Simulation summary

1. Al5GaSb6 (R3, no. 146): DD-r2SCANH computed widest band gap in the vicinity of the Fermi level 1.511 eV, computed HOMO-LUMO gap 1.511 eV
2. AlPdBaSi2 (I-4m2, no. 119), (100) facet, d_slab = 4.3 Å: v2-sregTM work function φ 3.24 eV
3. Ga4Cu2NiSr (R-3m, no. 166), Zn atom occupying a Ni lattice site, 1 out of 4: r2SCAN+rVV10 N(E) within ~0.4 eV of EF 0.313 states/eV per atom
4. Ni2AuGa (P4/mmm), neutral Au-on-Ni antisite, 32-atom cell, from the pure elements: WC (remark: doubtful: it includes the strain energy of another functional's geometry) E_f 0.57 eV
5. SrAl2Te4, (100) film, about 12 Å thick (on the ordered crystal's own axes): HSEsol electron affinity (EA) 3.56 eV
6. GaCd4P7 (P1, no. 1), well-separated dopants: r2SCAN meta-GGA pair interaction energy (negative = attractive) -0.294 eV
7. NiAs-type SnCu (P63/mmc), Pd substituting for Sn, 12.5% Pd: HISS N(E) within ~0.4 eV of EF 0.275 states/eV per atom
8. ZrHf4C2N3 (I4mm, no. 107), (110) facet, d_slab = 6.8 Å: HSE06 hybrid DFT (remark: doubtful: it includes the strain energy of another functional's geometry) surface energy σ 1.61 J m⁻²
9. SrGa5 (P6/mmm): optB88-vdW computed energy gap 0.00 eV
10. AgAu2Pd6 (C2/m, no. 12): EAM (force field) average volume per atom 15.4 Å^3/atom
11. WC-type NbN (P-6m2, no. 187), Re atom occupying a Nb lattice site, 1 out of 18: DFT (PBEsol) substitution energy 2.94 eV
12. AlPt5Hf (P4/mmm, no. 123), neutral Hf-on-Al antisite, calculated in a cell of 28 atoms: r2SCAN meta-GGA N(E) within ~0.4 eV of EF 0.266 states/eV per atom